Calculated properties

KNb3O8 in P21/c by Boltzmann equation in r2SCAN -> share of the lattice thermal conductivity that is tunnelling between modes at 300 K by the Boltzmann equation in r2SCAN 31.40 %, ratio of the lattice thermal conductivity in r2SCAN at 300 K in the best direction to that in the worst 2.24, lattice thermal conductivity in r2SCAN at 300 K in the worst direction 1.41 W/(m K), mean width of the phonons, as a share of their frequency, in r2SCAN at 300 K 2.8 %, mean lattice thermal conductivity at 300 K by the Boltzmann equation in r2SCAN 2.20 W/(m K)
La2Sn2O7 in Fd-3m by Boltzmann equation in r2SCAN -> share of the lattice thermal conductivity that is tunnelling between modes at 300 K by the Boltzmann equation in r2SCAN 6.00 %, ratio of the best direction's lattice thermal conductivity to the worst's at 300 K by the Boltzmann equation in r2SCAN 1.00, lattice thermal conductivity in its worst direction at 300 K by the Boltzmann equation in r2SCAN 7.15 W/(m K), mean width of the phonons, as a share of their frequency, in r2SCAN at 300 K 2.1 %, mean lattice thermal conductivity in r2SCAN at 300 K 7.15 W/(m K)
trigonal B1 In4 N3 Ti8 in P-3m1 by Boltzmann equation in r2SCAN -> share of the lattice thermal conductivity that is tunnelling between modes at 300 K by the Boltzmann equation in r2SCAN 0.73 %, mean width of the phonons, as a share of their frequency, in r2SCAN at 300 K 0.7 %
Mn2SiS4 olivine by Boltzmann equation in r2SCAN -> share of the lattice thermal conductivity that is tunnelling between modes at 300 K by the Boltzmann equation in r2SCAN 11.75 %, mean width of the phonons, as a share of their frequency, at 300 K by the Boltzmann equation in r2SCAN 2.82 %
ilmenite-type ZnGeO3 in R-3 by Boltzmann equation in r2SCAN+rVV10 -> share of the lattice thermal conductivity that is tunnelling between modes at 300 K by the Boltzmann equation in r2SCAN 3.46 %, ratio of the best direction's lattice thermal conductivity to the worst's at 300 K by the Boltzmann equation in r2SCAN 1.43, lattice thermal conductivity in its worst direction at 300 K by the Boltzmann equation in r2SCAN 8.16 W/(m K), mean width of the phonons, as a share of their frequency, at 300 K by the Boltzmann equation in r2SCAN 1.70 %, mean lattice thermal conductivity at 300 K by the Boltzmann equation in r2SCAN 10.49 W/(m K), mean lattice thermal conductivity in r2SCAN with dispersion forces at 300 K in grains of 20 nm 4.004 W/(m K)
trigonal Mg2 O3 Zn1 in P-3m1 by Boltzmann equation in r2SCAN -> share of the lattice thermal conductivity that is tunnelling between modes at 300 K by the Boltzmann equation in r2SCAN 3.96 %, ratio of the best direction's lattice thermal conductivity to the worst's at 300 K by the Boltzmann equation in r2SCAN 1.59, lattice thermal conductivity in r2SCAN at 300 K in the worst direction 9.00 W/(m K), mean width of the phonons, as a share of their frequency, at 300 K by the Boltzmann equation in r2SCAN 1.92 %, mean lattice thermal conductivity at 300 K by the Boltzmann equation in r2SCAN 12.54 W/(m K)
cubic Ge1 Si7 in P-43m by Boltzmann equation in r2SCAN -> share of the lattice thermal conductivity that is tunnelling between modes at 300 K by the Boltzmann equation in r2SCAN 0.37 %, ratio of the best direction's lattice thermal conductivity to the worst's at 300 K by the Boltzmann equation in r2SCAN 1.00, lattice thermal conductivity in its worst direction at 300 K by the Boltzmann equation in r2SCAN 68.64 W/(m K), mean width of the phonons, as a share of their frequency, at 300 K by the Boltzmann equation in r2SCAN 0.30 %, mean lattice thermal conductivity at 300 K by the Boltzmann equation in r2SCAN 68.64 W/(m K), mean lattice thermal conductivity in r2SCAN at 300 K in grains of 20 nm 9.29 W/(m K)
ZrCuSiAs-type LaZnAsO by Boltzmann equation in r2SCAN -> share of the lattice thermal conductivity that is tunnelling between modes at 300 K by the Boltzmann equation in r2SCAN 2.51 %, ratio of the best direction's lattice thermal conductivity to the worst's at 300 K by the Boltzmann equation in r2SCAN 2.45, lattice thermal conductivity in its worst direction at 300 K by the Boltzmann equation in r2SCAN 3.12 W/(m K), mean width of the phonons, as a share of their frequency, in r2SCAN at 300 K 2.0 %, mean lattice thermal conductivity at 300 K by the Boltzmann equation in r2SCAN 6.12 W/(m K)
SrZrGeO5 in C2/c by Boltzmann equation in r2SCAN -> share of the lattice thermal conductivity that is tunnelling between modes at 300 K by the Boltzmann equation in r2SCAN 21.86 %, ratio of the best direction's lattice thermal conductivity to the worst's at 300 K by the Boltzmann equation in r2SCAN 1.59, lattice thermal conductivity in its worst direction at 300 K by the Boltzmann equation in r2SCAN 1.94 W/(m K), mean width of the phonons, as a share of their frequency, in r2SCAN at 300 K 4.3 %, mean lattice thermal conductivity at 300 K by the Boltzmann equation in r2SCAN 2.37 W/(m K)
monoclinic Sc1 Se2 in C2/m by Boltzmann equation in r2SCAN -> share of the lattice thermal conductivity that is tunnelling between modes at 300 K by the Boltzmann equation in r2SCAN 2.21 %, ratio of the lattice thermal conductivity in r2SCAN at 300 K in the best direction to that in the worst 2.73, lattice thermal conductivity in r2SCAN at 300 K in the worst direction 2.80 W/(m K), mean width of the phonons, as a share of their frequency, in r2SCAN at 300 K 1.5 %, mean lattice thermal conductivity at 300 K by the Boltzmann equation in r2SCAN 5.76 W/(m K)
orthorhombic In1 Mg2 N4 P1 in Pmn2_1 by Boltzmann equation in r2SCAN -> share of the lattice thermal conductivity that is tunnelling between modes at 300 K by the Boltzmann equation in r2SCAN 0.60 %, ratio of the lattice thermal conductivity in r2SCAN at 300 K in the best direction to that in the worst 1.32, lattice thermal conductivity in r2SCAN at 300 K in the worst direction 25.18 W/(m K), mean width of the phonons, as a share of their frequency, in r2SCAN at 300 K 0.6 %, mean lattice thermal conductivity at 300 K by the Boltzmann equation in r2SCAN 30.16 W/(m K)
orthorhombic Be1 Cd1 Se2 in Pna2_1 by Boltzmann equation in r2SCAN+rVV10 -> share of the lattice thermal conductivity that is tunnelling between modes at 300 K by the Boltzmann equation in r2SCAN 1.80 %, ratio of the best direction's lattice thermal conductivity to the worst's at 300 K by the Boltzmann equation in r2SCAN 1.19, lattice thermal conductivity in its worst direction at 300 K by the Boltzmann equation in r2SCAN 6.00 W/(m K), mean width of the phonons, as a share of their frequency, at 300 K by the Boltzmann equation in r2SCAN 0.90 %, mean lattice thermal conductivity at 300 K by the Boltzmann equation in r2SCAN 6.55 W/(m K)
wurtzite-stannite Cu2MgSiS4 by Boltzmann equation in r2SCAN -> share of the lattice thermal conductivity that is tunnelling between modes at 300 K by the Boltzmann equation in r2SCAN 3.72 %, ratio of the best direction's lattice thermal conductivity to the worst's at 300 K by the Boltzmann equation in r2SCAN 1.28, lattice thermal conductivity in its worst direction at 300 K by the Boltzmann equation in r2SCAN 4.15 W/(m K), mean width of the phonons, as a share of their frequency, at 300 K by the Boltzmann equation in r2SCAN 2.71 %, mean lattice thermal conductivity in r2SCAN at 300 K 4.8 W/(m K)
tetragonal Ga4 P1 Sb3 in I-42m by Boltzmann equation in r2SCAN+rVV10 -> share of the lattice thermal conductivity that is tunnelling between modes at 300 K by the Boltzmann equation in r2SCAN 0.00 %, ratio of the best direction's lattice thermal conductivity to the worst's at 300 K by the Boltzmann equation in r2SCAN 1.19, lattice thermal conductivity in its worst direction at 300 K by the Boltzmann equation in r2SCAN 17.64 W/(m K), mean width of the phonons, as a share of their frequency, at 300 K by the Boltzmann equation in r2SCAN 0.40 %, mean lattice thermal conductivity in r2SCAN with dispersion forces at 300 K 19.9 W/(m K)
MgZn2S3 in Cmc21 by Boltzmann equation in r2SCAN -> share of the lattice thermal conductivity that is tunnelling between modes at 300 K by the Boltzmann equation in r2SCAN 0.90 %, ratio of the best direction's lattice thermal conductivity to the worst's at 300 K by the Boltzmann equation in r2SCAN 1.16, lattice thermal conductivity in its worst direction at 300 K by the Boltzmann equation in r2SCAN 14.48 W/(m K), mean width of the phonons, as a share of their frequency, at 300 K by the Boltzmann equation in r2SCAN 1.33 %, mean lattice thermal conductivity at 300 K by the Boltzmann equation in r2SCAN 15.59 W/(m K)
cristobalite-like GeSe2 in I-42d by Boltzmann equation in r2SCAN+rVV10 -> share of the lattice thermal conductivity that is tunnelling between modes at 300 K by the Boltzmann equation in r2SCAN 2.00 %, ratio of the best direction's lattice thermal conductivity to the worst's at 300 K by the Boltzmann equation in r2SCAN 1.57, lattice thermal conductivity in its worst direction at 300 K by the Boltzmann equation in r2SCAN 3.02 W/(m K), mean width of the phonons, as a share of their frequency, at 300 K by the Boltzmann equation in r2SCAN 0.90 %, mean lattice thermal conductivity at 300 K by the Boltzmann equation in r2SCAN 3.60 W/(m K)